Calculations on the (10-11) surface of Ti2Au2C (R-3m) (5.2 Å film) with HSE06 yield a calculated band-gap energy of 0.00 eV.

With HSE06+D3(BJ), we obtain for antimony(III) selenide (P21/c) a calculated band-gap energy of 1.28 eV. In the lab, Sb2Se3 (phase not stated) shows a band gap of 1.2 eV (direct, approximate).

Calculations on Cu2C2N2SeS (Pm) with GW (G0W0 from HSE06) yield a calculated band-gap energy of 3.51 eV.

Calculations on NbVO5 (P4/nmm) with HSEsol yield a calculated band-gap energy of 3.06 eV.

Calculations on WRhNi6 (I4/mmm) with r2SCAN yield a calculated band-gap energy of 0.00 eV.

With HSE06+D3(BJ), we obtain for Ta2CrS6 (P-31m) a calculated band-gap energy of 0.00 eV.

Calculations on a (100)-oriented surface of Cs3Ag2Cl3Br2 (I4/mmm) (slab thickness = 7.7 Å) with HISS yield a calculated band-gap energy of 4.05 eV.

Calculations on a thin film exposing the (110) face of CaSc4Pd5 (roughly 9 angstroms thick, using the ordered phase's crystallographic axes, outermost calcium atoms replaced by lanthanum) with PBEsol yield a calculated band-gap energy of 0.00 eV.

Calculations on a (110)-oriented surface of HfRu2Ge (Fm-3m) (slab thickness = 4.4 Å) with PBEsol yield a calculated band-gap energy of 0.00 eV.

Calculations on a (110)-oriented surface of Hf3TiPd2 (P4mm) (slab thickness = 6.8 Å) with HSE06 yield a calculated band-gap energy of 0.00 eV.

Calculations on VNbO4 (C2/m) with HSE06 yield a calculated band-gap energy of 2.67 eV.

Calculations on Ni2CuTe4S2 (Cm) with HISS+SOC yield a calculated band-gap energy of 0.00 eV.